Calculated properties

r²SCAN+rVV10 predicts that an isolated Mo adatom on Cu(110) under 1.5% biaxial compressive strain (remark: the adatom is metastable, as it's lower once it enters or rearranges the surface; functionals disagree on its spin) has a shortest distance to an Cu atom at the most stable adsorption site of 2.60 Å, a vertical adatom height in the most favourable adsorption site, referenced to the clean surface's outermost atom of 1.43 Å, a Bader charge at the preferred adsorption site of 0.40 e and an absolute Hirshfeld spin moment of the adatom at its most stable site of 3.71 μ_B.